Calculated properties

Compound; Space group; System; Functional; Remark; Result
substitutional Mg on the Cu sublattice at the Al-terminated θ-CuAl₂(001)/TiN(001) coincidence interface; -; one solute atom per 0.72 nm², matched at 1:4 surface cells, rotated by 0°, TiN strained by 0.3% and 0.3%; RPBE; "the same calculation in r2SCAN missed its lab check; an idealized interface, with no sites tried inside the TiN"; Rice-Wang change in the work of separation per solute atom (negative if embrittling) (solute on the CuAl2 fracture surface) -0.36 eV
an antiparallel bilayer of MgCl2 on HfS2 in AbC BaC stacking; -; sites lettered from the bottom, anions in capitals, strained to a common lattice; DFT-LDA; not checked against measurements; "energy relative to AbC AcB stacking 10.40 meV per unit cell; interlayer spacing between the facing atomic planes 3.008 Å; electrostatic potential step (vacuum above minus below) 81.2 mV; interlayer shear mode of rigid layers 14.7 cm-1; interlayer breathing mode of rigid layers 37.7 cm-1"
fully OH-passivated Si(111) (one group on each first-layer atom); -; band of the O-H stretch of OH bonded to Si (8 modes per cell) at the reacting site before the step O-H* + HfCl4 → O-HfCl3* + HCl, 1.2 nm² cell; r²SCAN+rVV10; an idealized termination; "mean length of the stretching bonds 0.964 Å; Cartesian force constant between the bond's two atoms (along the bond) 48.8 eV/Å²"
a single Fe adatom on bare InP(110); -; including any reaction with the surface; r²SCAN+rVV10; "this method missed its lab check; an atom lies within the surface; it reacts with the surface, and a lower structure may well be missing"; binding energy against the free atom (positive if bound) 3.70 eV
the reaction Ru(acac)2(CO)2* → Ru(acac)2(CO)* + CO* on Ru(10-15) precovered with 5.9 Si per nm²; -; 1.69 nm² cell, acac: acetylacetonate; r²SCAN+rVV10//rev-vdW-DF2; the same calculation in rev-vdW-DF2 missed its lab check on clean surfaces' barriers; "activation barrier from the adsorbed reactant 0.00 eV; energy of the transition state relative to the gas-phase reactant -2.39 eV"
wurtzite GaN; P6₃mc; manganese incorporated on the gallium sublattice adjacent to interstitial beryllium, charge +2, spin 2, about Cs symmetry, nucleus: Mn with 4 N at 1.93 to 2.21 Å, part of the defect and with the most spin; HSE06 hybrid DFT; -; "net spin on the atom (in its Voronoi cell) 3.891 electrons; net s spin on the atom (in its PAW sphere) 0.031 electrons; net p spin on the atom (in its PAW sphere) 0.042 electrons; net d spin on the atom (in its PAW sphere) 3.721 electrons"
elementary step cyclo[C(CH₂O)CHCHCHCH]* → cyclo[C(CH₂)CHCHCHCH]* + O* on the Ir(100) surface; -; -; harmonic transition-state theory on rev-vdW-DF2; "this method missed its lab check on barriers; the barrier may be too low, as DFT didn't follow the whole path"; "log10 of the forward rate constant in s⁻¹ (200 °C) 4.5; log10 of the forward rate constant in s⁻¹ (300 °C) 6.1; log10 of the forward rate constant in s⁻¹ (400 °C) 7.2; log10 of the backward rate constant in s⁻¹ (300 °C, per site at unit coverages) 3.3"
4H-SiC; P63mc; Ga on Si's site next to interstitial C, 4H polytype, charge 0, spin 1/2, on the quasi-cubic site of Si, about Cs symmetry, nucleus: C with 4 Si at 1.86 to 1.90 Å, 3.02 Å from the atom with the most spin, mean of 2 alike; DD-PBE0 on HSE06 geometries; -; "isotropic ¹³C hyperfine coupling a 11.2 MHz; axial ¹³C hyperfine coupling b (A∥ = a + 2b) 1.92 MHz; net spin on the atom (in its Voronoi cell) 0.018 electrons"
densified vitreous SiO₂; -; reaction Si-O + H2 → Si-H + H-O of one molecule with one Si-O bond, at one 1.65 Å bond picked for a low transition state, with the attacked Si bonded to 4 O, and the leaving O to 2 Si at an angle of 124° to the bond, in the product; r²SCAN+rVV10; the glass is a bond-switching model; "Bader charge of the attacked Si 3.12 e; Bader charge of the leaving O -1.49 e; Bader charge of the molecule's attacking H -0.65 e; Bader charge of the transferred H 0.67 e"
ZrSiO4; I41/amd; P on Si's site next to a vacancy of Zr, in its lowest form at each charge; HSE06 hybrid DFT; not checked against measurements; "relaxation volume (charge -1, Fermi level at the valence band top) 4.3 Å³; relaxation volume (charge -1, Fermi level at the conduction band bottom) -0.1 Å³; slope of the formation energy with tensile biaxial strain in the (001) plane (charge -1, Fermi level at the valence band top) -63 meV/%; slope of the formation energy with tensile strain under uniaxial stress along [100] (charge -1, Fermi level at the valence band top, minimum over orientations) -112 meV/%; slope of the formation energy with tensile strain under uniaxial stress along [100] (charge -1, Fermi level at the valence band top, maximum over orientations) 51 meV/%"
cubic aluminum arsenide (AlAs); F4̄3m; lattice Al atom given an initial recoil energy, bonded to 4 As, 144-atom cell at 0 K, kicked about 3° off [100], 53° from pointing at a bonded neighbour, on a line that passes 1.8 Å from the As atom 4.3 Å ahead, one trajectory after a recoil of 24.8 eV; HSE06 on r²SCAN geometries; not checked against measurements; energy stored in the relaxed damage 6.75 eV
the reaction TaI* → Ta* + I* on Al-terminated Al3Ta(110) precovered with 9.3 C per nm²; -; 1.4 nm² cell; RPBE//rev-vdW-DF2; "the surface itself rearranges; the layer rearranges into a lower form than its reference; the layer has a lower arrangement that the search missed; counts from the reactant's rearranged layer; the search may have missed a lower arrangement of the layer; may include a further rebuilding of the surface"; activation barrier from the adsorbed reactant 0.59 eV
clean Cu(111); -; "O atom (in C4H10AlO; bonded to C and Al, and to Cu of the surface) of the adsorbed product of the step AlMe2(OiPr) → AlMe(OiPr)* + Me*, coverage 1.14 per nm²"; r²SCAN+rVV10; the product may have lower forms; "bond length O-C 1.44 Å; bond length O-Al 1.77 Å; bond length O-Cu (to the surface) 2.15 Å; height above the adsorbate-free surface's top heavy atom 2.3 Å"
initially bare CoSi2(111), ending in a Si-Co-Si trilayer, after adsorbing 12.8 Br per nm²; -; removal of one surface atom as Co(g), 1.10 nm² cell; RPBE//r²SCAN+rVV10; "not checked against measurements; a rebuilt layer, which a real surface needn't reach; an upper bound"; removal energy (at the easiest site found, with any ligands taken from the surface) 5.64 eV
monoclinic HfO2; P21/c; S on O's site next to a vacancy of O, on the O site with 3 Hf neighbours at a mean 2.08 Å and the O site with 3 Hf neighbours at a mean 2.08 Å, net spin 1 μB at charge +3 and 0 μB at charge +2, in a metastable form at charge +2; r2SCAN meta-GGA; "it has rearranged away from the named sites; one charge is never the lowest (negative U); this method missed its lab check"; "transition level above valence band (+3/+2) 0.47 eV; transition level below conduction band (+3/+2) 4.12 eV"
rutile O₂Ti; -; aluminum incorporated on the titanium sublattice adjacent to gallium incorporated on the titanium sublattice, charge -2; r2SCAN meta-GGA; such values missed their lab check; "initial-state O 1s binding-energy shift from the perfect crystal (mean over 2 atoms 1.3 Å from the defect's centre) -0.35 eV; initial-state O 1s binding-energy shift from the perfect crystal (mean over 2 atoms 2.4 Å from the defect's centre) -0.12 eV; initial-state O 1s binding-energy shift from the perfect crystal (mean over 2 atoms 2.5 Å from the defect's centre) 0.00 eV; initial-state O 1s binding-energy shift from the perfect crystal (mean over 2 atoms 3.2 Å from the defect's centre, the lower in value of 2 sorts there) -0.24 eV; initial-state O 1s binding-energy shift from the perfect crystal (mean over 2 atoms 3.2 Å from the defect's centre, the higher in value of 2 sorts there) -0.14 eV"
elementary step TaBr₅* → TaBr₄* + Br* on the Br-precovered (6.5 per nm²) Si-terminated TaSi₂(101̄2) surface; -; 1.53 nm² cell; rev-vdW-DF2; "this method missed its lab check on clean surfaces' barriers; the clean surface was searched harder than the layer; only an estimate, as no saddle converged; it binds differently on the clean surface"; energy of the transition state less that on the clean surface, both relative to the gas 2.94 eV
gaseous PdCpH; -; name: (cyclopentadienyl)hydridopalladium; binary-encounter-Bethe (BEB) theory on Hartree-Fock orbitals with an ωB97M-V threshold; not checked against measurements; "electron-impact ionization rate coefficient (Maxwellian electrons, kT = 2 eV) 9.1e-16 m³/s; electron-impact ionization rate coefficient (Maxwellian electrons, kT = 3 eV) 5.3e-15 m³/s; electron-impact ionization rate coefficient (Maxwellian electrons, kT = 5 eV) 2.7e-14 m³/s; electron-impact ionization rate coefficient (Maxwellian electrons, kT = 10 eV) 1.2e-13 m³/s"
amorphous In-Ga-Zn oxide (In:Ga:Zn = 2:1:3); -; Zn atom (bonded to 4 O at 1.92 to 2.04 Å), defect-free, quenched sample 7; r2SCAN meta-GGA; "such values missed their lab check; a learned potential made the glass"; "quadrupole coupling C_Q of ⁶⁷Zn 19.5 MHz; field-gradient asymmetry η 0.53"
an extra O atom in amorphous Ta39Al14N47; -; in one cell, at the highest saddle of the easiest endless path, with nearby atoms Al 1.90, Al 1.94, Ta 1.99 Å away, without zero-point energy; RPBE on rescaled r²SCAN geometries; "not checked against measurements; an unconverged hop may be higher; for H in metallic glasses such barriers are mostly above the measured ones; a learned potential made the glass"; activation energy of permeation (per atom, from triplet O2 gas) -1.74 eV
non-crystalline In₂O₃; -; "In atom (bonded to 5 O; 2.89 Å from the defect) at interstitial H (charge +1; as a hydroxyl; nearest metals In at 2.6 Å, In at 2.7 Å, In at 2.7 Å, In at 2.9 Å and In at 2.9 Å)"; LAK on r²SCAN geometries; "such values missed their lab check, which had only other elements; a learned potential made the glass"; quadrupole coupling C_Q of ¹¹⁵In 104 MHz
product-side complex on the gas-phase ligand-exchange pathway from TiBr₄ + Ga(CH₃)₃ to Ti(CH₃)Br₃ + Ga(CH₃)₂Br; -; singlet; ωB97X-D3(BJ); -; "entropy at 298 K and 1 bar relative to the separated reactants -151.7 J/(mol K); Br-Ga distance (additional bond between the two reactants) 2.51 Å; Br-Ga Mayer bond order (additional bond between the two reactants) 0.48; total Hirshfeld charge on the first reactant's atoms -0.09 e"
Si-N bond breaking in silicon nitride (modeled by the cluster SiH(OH)₂-NHSiH₃) by an aqueous etchant of HF plus HCl; -; 3 further explicit waters, etchant at 1 mol/L, its parts already together, associative path; DLPNO-CCSD(T)/CBS//B3LYP-D4 plus ωB97M-V/SMD solvation; this method missed its lab check; "Gibbs energy of the reactant complex relative to the separated reactants (25 °C) 3.0 kJ/mol; Gibbs energy of the first transition state relative to the separated reactants (Si-F forms and H transfer, 25 °C) 25.0 kJ/mol; Gibbs energy of the intermediate relative to the separated reactants (adduct, 25 °C) -29.8 kJ/mol; Gibbs energy of the second transition state relative to the separated reactants (Si-N breaks, 25 °C) -27.5 kJ/mol; Gibbs energy of the product complex relative to the separated reactants (25 °C) -83.5 kJ/mol"
pristine am-InGaZnO₄ surface; -; "F atom (in ClF2; bonded to Cl, and to In of the surface) of reacted ClF3 (split into ClF2 (on In and O) and F (on Zn)), coverage 0.86 per nm²"; HSE06 ΔSCF on r²SCAN+rVV10 geometries; "not checked against measurements; one small patch, and a learned potential made the glass; other products may be lower; less sure, as electrons probably drifted into a level that the hole pulls down"; core-level F 1s binding-energy shift (relative to F bonded to Cl in gaseous ClF3, a mean over 3 such atoms) -2.20 eV